{"compound": "Mo", "space_group": "Im-3m, #229", "system": "ordered alloy formed by replacing 1 out of every 16 Mo atoms with Ta, charge-neutral Mo15Ta cell with Pm-3m symmetry", "method": "r²SCAN", "remark": "good to about 1 Å³", "misfit volume per Ta solute atom with respect to the pure host [Å³]": 2.1}